BeCdGe2As4 (I-4) | r²SCAN | ε_s: 15
hexagonal Tb3CuSnS7 (P6_3), T/K = 600 | r²SCAN | cubic force at classical thermal amplitudes (% of harmonic): 26 | four-phonon share of heat-carrying phonon scattering in per cent: 14 | coherence contribution to lattice thermal conductivity in percent: 33